Computed values

- bare Cu(111) vs. a-HfO2 (6.7 OH/nm²), initial uptake of dichlorobis(cyclopentadienyl)hafnium after the inhibitor acetylacetone (enol) (100 Pa; a full layer wherever it stays), gas-phase precursor at a pressure of 10 Pa: transition-state theory on optB88-vdW//r2SCAN+rVV10 (no better than guessing on published processes) (remark: r2SCAN+rVV10 missed its lab check on sticking probabilities; first steps on ideal surfaces, not a film's selectivity; one patch of a glass that a learned potential made; the limits are for a further step that takes 1 s or no time; this approach missed its lab check on selectivity; uptake on Cu(111) may be too low; uptake on HfO2 is rough) lower limit of log10 of the uptake rate on Cu(111) over that on HfO2 (150 °C) 10.7, lower limit of log10 of the uptake rate on Cu(111) over that on HfO2 (250 °C) 6.4, lower limit of log10 of the uptake rate on Cu(111) over that on HfO2 (350 °C) 5.0, upper limit of log10 of the uptake rate on Cu(111) over that on HfO2 (150 °C) 18.0, upper limit of log10 of the uptake rate on Cu(111) over that on HfO2 (250 °C) 14.5, upper limit of log10 of the uptake rate on Cu(111) over that on HfO2 (350 °C) 13.4